With harmonic transition-state theory on RPBE//rev-vdW-DF2, we obtain for the reaction MoH2Cp2* → MoHCp2* + H* on Mo(110) precovered with 4.6 H per nm² (1.75 nm² cell) (remark: may be too fast, as any rise to the separated fragments isn't counted) a log10 of the forward rate constant in s⁻¹ (200 °C) of 9.8, a log10 of the forward rate constant in s⁻¹ (300 °C) of 10.4, a log10 of the forward rate constant in s⁻¹ (400 °C) of 10.9 and a log10 of the reaction probability per collision from the gas (300 °C, if the layer doesn't block it) of 0.0.
Calculations on the reaction CH3OH* → CH3* + OH* on Ru(10-15) with harmonic transition-state theory on optB88-vdW//rev-vdW-DF2 (remark: the same calculation in rev-vdW-DF2 missed its lab check on barriers; a lower path, on which other bonds change too, may exist) yield a log10 of the forward rate constant in s⁻¹ (200 °C) of 1.2, a log10 of the forward rate constant in s⁻¹ (300 °C) of 3.2, a log10 of the forward rate constant in s⁻¹ (400 °C) of 4.6, a log10 of the backward rate constant in s⁻¹ (300 °C, per site at unit coverages) of -9.1 and a log10 of the reaction probability per collision from the gas (300 °C) of -4.2.
Calculations on the reaction Rh(Me-amd)(CO)2* + O* → Rh(CH3NC(CH3)NCH2)(CO)2* + OH* on Rh(111) (Me-amd: N,N'-dimethylacetamidinate) with harmonic transition-state theory on rev-vdW-DF2 (remark: this method missed its lab check on barriers) yield a log10 of the forward rate constant in s⁻¹ (200 °C, per site at unit coverages) of 0.7, a log10 of the forward rate constant in s⁻¹ (300 °C, per site at unit coverages) of 2.8 and a log10 of the forward rate constant in s⁻¹ (400 °C, per site at unit coverages) of 4.2.
With harmonic transition-state theory on RPBE//rev-vdW-DF2, we obtain for the reaction SiH2Cl2* → SiH2Cl* + Cl* on Si/Ti-terminated C54-TiSi2(131) (axes a < b < c) (remark: it probably has a faster way to split) a log10 of the forward rate constant in s⁻¹ (200 °C) of 9.3, a log10 of the forward rate constant in s⁻¹ (300 °C) of 9.9, a log10 of the forward rate constant in s⁻¹ (400 °C) of 10.3, a log10 of the backward rate constant in s⁻¹ (300 °C, per site at unit coverages) of -0.9 and a log10 of the reaction probability per collision from the gas (300 °C) of -1.0.
Calculations on the dissociation of adsorbed N₂O into adsorbed N₂ and O on Ir(111) with harmonic transition-state theory on RPBE//rev-vdW-DF2 (remark: the reactant is unbound in this method, so this means little) yield a log10 of the forward rate constant in s⁻¹ (200 °C) of 12.8, a log10 of the forward rate constant in s⁻¹ (300 °C) of 12.9 and a log10 of the forward rate constant in s⁻¹ (400 °C) of 12.9.